Calculated properties

Calculations on the elementary step RhH(ads) → Rh(ads) + H(ads) on the Si-terminated (011) surface of MnP-type RhSi (axes b < a < c) with harmonic transition-state theory on rev-vdW-DF2 (remark: this method missed its lab check on barriers) yield a base-10 logarithm of the forward reaction rate constant in s⁻¹ at 200 °C of 6.3, a base-10 logarithm of the forward reaction rate constant in s⁻¹ at 300 °C of 7.5, a base-10 logarithm of the forward reaction rate constant in s⁻¹ at 400 °C of 8.4 and a log10 of the reverse rate coefficient in s⁻¹ per surface site at 300 °C, for unit coverages of the reacting species of 9.4.
Calculations on wurtzite GaN containing 8.33 at.% gadolinium relative to total cations ((0001) film, ε_xx = ε_yy = -3%, single SQS cell (Ga44Gd4N48), single ferroelectric domain) with DFT (PBEsol) (remark: the same calculation in r2SCAN+rVV10 missed its lab check) yield a d33,f along the film normal of 1.29 pm/V.
With ωB97X-D3(BJ), we obtain for gaseous TeH(NEtMe)⁻ (doublet, in loosely held pieces, anion of: (ethylmethylamido)hydridotellurium) a distance between the closest pair of tellurium and hydrogen atoms of 1.663 Å and a R_Te–N of 4.584 Å.
With DFT (PBEsol), we obtain for wurtzite-type AlN with zinc substituted on 8.33% and zirconium on 8.33% of the cation sites ((0001) film, ε_xx = ε_yy = -2%, single SQS cell (Al40Zn4Zr4N48), single ferroelectric domain) (remark: not checked against measurements) a stiffness coefficient C11 of 361 GPa, a stiffness coefficient C12 of 163 GPa, a stiffness coefficient C13 of 120 GPa, a stiffness coefficient C33 of 347 GPa and a stiffness coefficient C44 of 85 GPa.
With one-shot HSE06 on r2SCAN+rVV10 orbitals and geometries, we obtain for a free-standing (100) film of 5 cation layers cut from α-PbO2-type (Pbcn) TiO2 (indexed on a 4.5 × 5.5 × 4.9 Å cell, bare) (remark: this method missed its lab check; the k-mesh can miss a band edge) an ionisation potential from the bulk valence band maximum averaged over the two faces of 8.86 eV.
Calculations on the surface reaction Al(CH3CH(CH2)CH3)2(ads) + NiCl2(ads) → Al(CH3CH(CH2)CH3)2Cl(ads) + NiCl(ads) on Al/Ni-terminated NiAl(110) with optB88-vdW//rev-vdW-DF2 (remark: this method puts whole depositions too far uphill) yield an energy change of the surface reaction, each species adsorbed on its own of -0.10 eV.
With r2SCAN+rVV10, we obtain for the etch step F2(g) → 2 F (each on 1 Ge) (F2 breaking its F-F bond) on bare Ge(100), with buckled dimers (p(2×2)) (1.28 nm² cell) a dipole change Δμ per cell along the outward surface normal (adsorbed-product state minus starting surface) of -0.41 e Å.
Calculations on aqueous [Ni(C4H5NO4)(H2O)3] (octahedral, triplet, ligand bound by 1 amine N and 2 carboxyl O; ligand, in any protonation state: iminodiacetate) with ωB97M-V/SMD//B3LYP-D4 with no outer waters yield an IAO charge on Ni of 1.36 e, an intrinsic atomic orbital charge on the iminodiacetate ligand of -1.61 e, an average IAO charge per water ligand of 0.09 e, a highest IAO charge on any H atom of 0.432 e and a spin density condensed to the nickel atom of 1.75.
Calculations on a Ga atom (bonded to 4 O; 3.02 Å from the defect) at interstitial H (charge +1; as a hydroxyl; nearest metals Ga at 2.4 Å, Ga at 2.5 Å, Zn at 2.7 Å, Ga at 3.0 Å and Ga at 3.1 Å) in a-InGaZnO4 with r2SCAN meta-GGA (remark: such values missed their lab check; a learned potential made the glass) yield a nuclear quadrupole coupling constant C_Q of ⁷¹Ga of 9.7 MHz and an EFG asymmetry parameter η of 0.77.
Calculations on the reaction GeH3(g) + H* → GeH4(g) (abstraction by a radical) at a surface Si atom on Si(001)-(2×1):H (periodic cell with a 2.36 nm² cross section) with HSE06-D3(BJ)//r2SCAN+rVV10 with a ωB97M-V cluster correction (remark: not checked against measurements) yield a ΔE_ads of the pre-reaction complex (negative when bound) of -0.32 eV, an energy of the separated products relative to the separated reactants of -0.18 eV, a reaction energy ΔE_r before product desorption, referenced to the separated reactants of -0.40 eV and an energy cost of releasing the product molecule from the surface into the gas phase of 0.21 eV.
Calculations on one extra H2O molecule (intact or dissociated into two OH groups) in amorphous In-Ga-Zn-O (In:Ga:Zn = 5:1:3) (charge 0, as two hydroxyls, with O bonded to Zn at 2.03 Å, In at 2.22 Å, In at 2.31 Å, and O bonded to In at 2.13 Å, In at 2.16 Å, In at 2.43 Å) with r2SCAN meta-GGA (remark: a learned potential made the glass) yield a highest harmonic wavenumber of the defect with the host atoms frozen of 3578 cm-1 and a mean Bader charge on those oxygen atoms of -1.28 e.
Calculations on the reaction Si-O + H2O → Si-OH + H-O of one molecule with one Si-O bond in x = 1.75 composition of a-SiOₓ modeled by Si40O70 (at one 1.64 Å bond picked for a low transition state and for a low product, with the attacked Si bonded to 3 O and 1 Si, and the leaving O to 2 Si at an angle of 139° to the bond, before the molecule comes) with r2SCAN+rVV10 (remark: the glass is a bond-switching model) yield a partial charge of the attacked silicon from Bader analysis of 2.63 e and a leaving O Bader charge of -1.63 e.
Calculations on a neutral Cd atom interacting with a neutral Sn atom in vacuum (interaction energy as a fraction of the bare internuclear repulsion, lowest state identified) with scalar-relativistic r2SCAN (remark: not checked against measurements) yield a screening function at an interatomic distance of 2.4 Å of -2.38e-05 and a screening function at an interatomic distance of 2.6 Å of -5.36e-05.
Calculations on F-43m InAs containing 6.6×10²⁰ cm⁻³ of Ge_In defects (3.7% of In sites) (periodic doping, neutral charge state, lattice vectors held at pristine r2SCAN+rVV10 values, SOC off) with HSE06 on r2SCAN geometries (remark: not checked against measurements; one dopant per cell can't show mixed charge states) yield a ratio of free-electron concentration to dopant concentration of 1.
Calculations on wurtzite AlN with Ca on 4.17% of the cation sites and Hf on 4.17% of the cation sites (stress-free, one quasi-random Al44Ca2Hf2N48 cell, uniform polarization reversal through the layered hexagonal structure) with DFT (PBEsol) (remark: not checked against measurements) yield a ferroelectric switching energy barrier of 168.2 meV per formula unit, an energy of the polarization-reversed state with respect to the starting state, for a fixed dopant arrangement of 6.3 meV per formula unit and a P_s along c (ΔP/2) of 127.5 μC cm⁻².
With HSE06-D3(BJ)//r2SCAN+rVV10, we obtain for the reaction Ta(NMe2)5 → Ta(NMe2)4* + NMe2* (Ta(NMe2)5 = pentakis(dimethylamido)tantalum) on a-Al2O3 with a surface OH coverage of 7.2 per nm² (lateral cell area: 1.11 nm²) (remark: not checked against measurements; one patch of a glass that a learned potential made; other bonds change too; the slab has a lower form) an energy change from isolated reactants to adsorbed products, surface annealed of -2.06 eV.
With RPBE//rev-vdW-DF2, we obtain for the reaction Mo(CH2CHCH2)Cp(CO)2* → Mo(cyclo[CCHCHCHCH])(CH2CHCH2)(CO)2* + H* on Mo(321) (remark: this method puts whole depositions too far uphill) an energy change of the surface reaction, each species adsorbed on its own of -0.88 eV.
Calculations on a single Al adatom on the fcc Al (210) surface (ideal bulk-truncated surface) with DFT (PBEsol) (remark: the same calculation in r2SCAN missed its lab check; this ideal face wouldn't be stable in equilibrium) yield a migration barrier parallel to [001] of 0.56 eV and an E_m (⊥ [001]) of 0.80 eV.
With transition-state theory on optB88-vdW//r2SCAN+rVV10, we obtain for (cyclopentadienyl)tris(dimethylamido)hafnium adsorbed on a full inhibitor layer of butyltrihydroxysilane (bound by Si(nBu)(OH)3 + H* → SiC4H11O2* + H2O; 2.8 per nm²) on amorphous SiO2 with 4.1 OH per nm² (1.45 nm² cell, gas at 10 Pa) (remark: not checked against measurements; one patch of a glass that a learned potential made; the slab has a lower form; with estimated vibrations) a base-10 logarithm of the equilibrium fractional coverage of the intact adsorbate at 250 °C, without reactions of -3.3.
Calculations on a Cl atom occupying a C lattice site in 4H-silicon carbide (4H polytype, charge +2, spin 1/2, on the hexagonal site of C, about Cs symmetry, nucleus: Si with 4 C at 1.87 to 1.90 Å, 3.15 Å from the atom with the most spin, mean of 2 alike) with DD-PBE0 on HSE06 geometries yield a N↑ − N↓ in the atom's Voronoi cell of 0.014 electrons.
Calculations on the aqueous cleavage of the Si-O bond of Si(CH3)3-OSiH3 (a cluster model of a low-k organosilicate) by water (helped by F⁻) (3 further explicit waters, etchant at 1 mol/L, direct path with no adduct) with ωB97M-V/SMD//B3LYP-D4 (remark: this method missed its lab check) yield a gas-phase electronic contribution to ΔG‡ at 25 °C of 6.9 kJ mol⁻¹, an implicit solvation contribution to the free energy barrier at 25 °C of 46.5 kJ mol⁻¹, a ZPE part of the Gibbs barrier (25 °C) of 4.4 kJ mol⁻¹, a thermal enthalpy contribution to ΔG‡ at 25 °C of -2.1 kJ mol⁻¹ and a -TΔS term in the Gibbs free energy barrier at 25 °C of 58.4 kJ mol⁻¹.
With r2SCAN+rVV10, we obtain for pseudomorphic Co on Ag(110) (3 monolayers) (remark: two layers have merged into one denser, buckled layer) a workfunction of 4.73 eV, a shortest distance between the first layer and substrate Ag atoms of 2.67 Å, a Bader charge q per atom, first atomic layer of 0.09 e, a layer-resolved Hirshfeld spin moment per atom of the top layer, absolute value of 2.05 Bohr magnetons and a d-band centre of the outermost atomic layer, referenced to the Fermi energy of -1.98 eV.
Calculations on an O atom (neighbours Ga at 1.88 Å (which has 5 O), Zn at 2.08 Å (5 O), In at 2.09 Å (5 O), Zn at 2.19 Å (5 O); 3.2 Å from the defect) at an O vacancy holding one H (charge +1; as H on metal; the missing O was bonded to 3 In; nearest metals In at 2.1 Å, In at 2.2 Å, In at 2.6 Å, Zn at 3.3 Å and Zn at 3.5 Å) in amorphous In-Ga-Zn oxide (In:Ga:Zn = 3:1:2) with HSE06 ΔSCF on r2SCAN geometries (remark: not checked against measurements; a learned potential made the glass; without the cell's charged background, about 0.2 eV higher per unit of positive charge) yield a ΔBE(O 1s) relative to the O mean in the defect-free film of 0.16 eV.
Calculations on hydrogen atoms randomly occupying nitrogen lattice sites in zirconium nitride (Fm-3m) (defect-to-lattice-site ratio 5.8:100, corresponding to 12% of the nitrogen positions) with DFT (PBEsol) yield an rms displacement u_rms of atoms from their lattice sites of 0.03 Å and a largest principal strain against the perfect crystal at equal volume (in any cell, uncertain by up to 2 points) of 0.2 %.
With RPBE on r2SCAN geometries, we obtain for a Si atom occupying a W lattice site in ditungsten carbide (P-31m) (remark: not checked against measurements) a defect formation energy of dissolved Si, chemical potentials fixed by bulk Si and bulk W of 1.89 eV.
With LAK on r2SCAN geometries, we obtain for an O atom (neighbours Ga at 1.87 Å (which has 4 O), Ga at 1.88 Å (5 O), Ga at 1.92 Å (3 O); 2.99 Å from the defect) at an O vacancy (charge +1; the missing O was bonded to 3 Ga; nearest metals Ga at 1.7 Å, Ga at 2.0 Å, Ga at 2.3 Å, Ga at 3.1 Å and Ga at 3.2 Å) in a-Ga2O3 (remark: a learned potential made the glass; this form is never the stable one in HSE06) a s-projected atomic spin population (PAW sphere) of 0.007 electrons and an α minus β p-electron population in the atom's PAW sphere of 0.063 electrons.
With r2SCAN+rVV10, we obtain for Hf0.5Zr0.5O2:La (Pca2₁, 6.25% cation-site substitution, 1.56% of O sites vacant for charge balance) (film orientation (111), biaxial strain -3%, one Hf15Zr15La2O63 SQS, switching path: uniform, polar ↔ spacer layer swap) (remark: this method missed its lab check; real films switch at far lower fields) an intrinsic switching field from the maximum slope of the energy path, forward of 6.4 MV/cm and an intrinsic E_c from the steepest slope of the path (backward) of 3.1 MV/cm.
Calculations on an inhibitor layer of butyltrihydroxysilane (bound by Si(nBu)(OH)3 → SiC4H11O3* + ½ H2) on bare copper(111) (lateral cell area: 1.48 nm²) with r2SCAN+rVV10 (remark: this method missed its lab check on layers' densities and losses) yield a number of molecules per unit area at saturation (until sites run out or further molecules gain over 0.5 eV less than the first) of 5.4 molecules per nm².
With DFT (PBEsol), we obtain for P21/c Hf0.5Zr0.5O2 with 6.25% of the cations replaced by Lu, charge-balanced by O vacancies at 1.56% site concentration (fully relaxed, single Hf15Zr15Lu2O63 SQS) (remark: not checked against measurements) a shortest edge length of the pseudo-cubic unit cell of 5.133 Å, a b_pc (a_pc ≤ b_pc ≤ c_pc) of 5.192 Å and a maximum pseudocubic lattice parameter of 5.299 Å.
With HSE06 on r2SCAN+rVV10 geometries, we obtain for polar orthorhombic (Pca21) ZrO2 with Zn on 3.12% of the cation sites and compensating vacancies on 1.56% of the O sites (stress-free, one quasi-random Zr31ZnO63 cell, lowest unconstrained path found for polarization reversal in 32 formula units) a theoretical band gap E_g (at the transition state) of 5.42 eV.
With HSE06 on r2SCAN geometries, we obtain for a Ga atom (bonded to 4 O; 3.25 Å from the defect) at an O vacancy holding one H (charge +1; as H on metal; the missing O was bonded to 1 In, 1 Ga and 1 Zn; nearest metals Ga at 1.6 Å, In at 2.1 Å, Zn at 2.4 Å, Zn at 3.2 Å and Zn at 3.3 Å) in amorphous In-Ga-Zn oxide (In:Ga:Zn = 1:1:2) (remark: such values missed their lab check; a learned potential made the glass) a nuclear quadrupole coupling constant C_Q of ⁷¹Ga of -19.2 MHz.
Calculations on an O vacancy (charge +1; the missing O was bonded to 1 In, 1 Ga and 1 Zn; nearest metals In at 1.9 Å, Zn at 2.0 Å, Ga at 2.7 Å, Zn at 3.4 Å and Ga at 3.5 Å) in amorphous In-Ga-Zn-O (In:Ga:Zn = 1:2:1) with HSE06 hybrid DFT (remark: not checked against measurements; a learned potential made the glass; it may ionize in a larger cell) yield a relative energy E_rel (zero at the mean of the two neighboring charge states, positive for a never-stable form) of 0.42 eV.